HfTiNi2Cu2In2 [P-4m2], P-4m2 order with 33% unlike pairs; BEEF-vdW (remark: doubtful: it includes the strain energy of another functional's geometry); relative energy vs. the P-4m2 ordering with 100% heteroatomic pairs 59.91 meV atom⁻¹
AlZnCo2Rh2Ti2 [P-4m2], ordered P-4m2 structure with 67% unlike-atom pairs; SevenNet-l3i5 (machine-learned potential); relative energy vs. the P-4m2 ordering with 100% heteroatomic pairs 87.09 meV atom⁻¹
Hf2Ir2Co2InGa [I-4]; r²SCAN (remark: doubtful: it includes the strain energy of another functional's geometry); relative energy vs. the P-4m2 ordering with 100% heteroatomic pairs 96.03 meV atom⁻¹
Al2CuCoRu2Ti2 [P-4m2], ordered P-4m2 structure with 67% unlike-atom pairs; AM05 (remark: doubtful: it includes the strain energy of another functional's geometry); relative energy vs. the P-4m2 ordering with 100% heteroatomic pairs -22.84 meV atom⁻¹
Ga2Rh2ZrHfMg2 [P-4m2], ordered P-4m2 structure with 33% unlike-atom pairs; r2SCAN+rVV10 (remark: doubtful: it includes the strain energy of another functional's geometry); relative energy vs. the P-4m2 ordering with 100% heteroatomic pairs 29.06 meV atom⁻¹
Pd2TiZrSi2 [P-4m2], ordered P-4m2 structure with 33% unlike-atom pairs; RPA@r2SCAN; relative energy vs. the P-4m2 ordering with 100% heteroatomic pairs 536.4 meV atom⁻¹
Ga2CuIr2CrTi2 [Fmm2]; BEEF-vdW (remark: doubtful: it includes the strain energy of another functional's geometry); relative energy vs. the P-4m2 ordering with 100% heteroatomic pairs 69.33 meV atom⁻¹
Ga2Ir2Fe2TiZr [P-4m2], ordered P-4m2 structure with 67% unlike-atom pairs; MS-B86bl (remark: doubtful: it includes the strain energy of another functional's geometry); relative energy vs. the P-4m2 ordering with 100% heteroatomic pairs 83.56 meV atom⁻¹